DFT results

Crystal & Symmetry & Functional & R(450 nm) [%] & R(550 nm) [%] & R(633 nm) [%] & R(650 nm) [%] \\
\hline
Ga$_{4}$BiAs$_{3}$ & P$\bar{4}$3m & r2SCAN+rVV10 & 40 & 39 & 40 & 41 \\
LaNiRh & P$\bar{6}$m2 & r2SCAN & 59 & 59 & 57 & 58 \\